[r2SCAN] (100) tetragonal Pt4Zn3Ga surface (I4/mmm), t_film = 10.0 Å: DOS within ~0.2 eV of EF = 0.373 states/eV per atom
[HISS] Pb4CdTe5, (100)-cut slab, approx. thickness: 8 Å, orientation: {322} (parent cubic basis), substitution: S for outermost Te: theoretical direct gap Eg,dir = 1.128 eV
[LDA] (001) orthorhombic PbSn2S2Se surface (Cmc21), t_film = 8.8 Å (remark: doubtful: it includes the strain energy of another functional's geometry): surface energy σ = 0.3 J/m²
[optB88-vdW] Ti4CuGa5 (P4/m), (110) surface, 13.1 Å film: WF = 3.7 eV
[PBEsol] Ac4CoCl5 (C2/m), neutral Ac vacancy (6-fold site), 30-atom cell, from the pure elements: defect formation energy = 3.0 eV
[PBEsol] tetragonal NiAgAl3 (I4mm), In_Al center (next to 4 Ag and 8 Al), 1/15 substitution: DOS within ~0.4 eV of EF = 0.421 states/eV per atom
[r2SCAN] RbAgZnSe2 (C2/m), Ni substituting for Ag, 1 in 6: total spin moment ms of the cell = 1 μ_B, highest spin magnetic moment among all atomic sites = 0.915 μ_B
[PBEsol] monoclinic La3Ag3Zn8 (C2/m): cell length a = 9.972 Å, cell length b = 13.44 Å, unit-cell edge length c = 4.489 Å
[N12] (001) tetragonal RhAg8 surface (I4/mmm), t_film = 4.1 Å (remark: doubtful: it includes the strain energy of another functional's geometry): surface energy σ = 1.1 J/m²
[PBEsol] (110) tetragonal Sc2ZrPd surface (P4/mmm), t_film = 11.6 Å: DOS within ~0.2 eV of EF = 1.143 states/eV per atom
[HSE06] (100) tetragonal RaPo3 surface (P4/mbm), t_film = 8.2 Å: conduction band minimum below the vacuum level = 4.0 eV
[HSE06] monoclinic Rb4AuICl2 (P2/m), O_Cl center (site 2 of 2), 1/8 substitution: cell length a = 8.475 Å, cell length b = 4.882 Å, unit-cell edge length c = 8.546 Å, ⟨d⟩ from the doped site to its 6 NNs = 3.218 Å, ΔV/V (per-atom volumes) = -1.675 %